DFT results

P-decorated Σ9 (221)[1-10] symmetric tilt grain boundary in fcc Rh, interstitially segregated, 4.62 solute atoms per square nanometre by PBEsol + Landauer transport (remark: the same calculation in r2SCAN missed its lab check on pure metals' clean boundaries; may not be converged) => change in specific resistance relative to the clean grain boundary 0.112 fΩ m², Sharvin-corrected specific resistance 0.519 fΩ m², R̄ 53.8 %, areal Landauer conductance 1.036 ×10¹⁵ S/m²
Hf adatom on free-standing 1H-phase MoS2 monolayer with three missing S columns about a single ring, activated state for permeation through the membrane by r²SCAN+rVV10 => sheet distortion energy (E_dist) 2.39 eV
unsupported (-201) thin film of β-phase (C2/m) Ga2O3 with a thickness of 6 cation layers, planes indexed in a 12.2 × 3.0 × 5.8 Å lattice, (2×1) surface mesh, loading of 4 H2O/45 Å² on each face by PBEsol on r²SCAN+rVV10 geometries (remark: not checked against measurements; some molecules are loosely bound and turn easily; sensitive to the arrangement of H) => vacuum-level difference ΔE_vac between the two sides (absolute value) 0.01 eV
an adlayer of acac on Mo(111), 1.55 nm² cell, acac: acetylacetonate by optB88-vdW//rev-vdW-DF2 (remark: not checked against measurements; a forced packing, past saturation) => average formation energy per adsorbate at a coverage of 4.5 nm⁻², relative to gas-phase CH4, H2O and H2 3.56 eV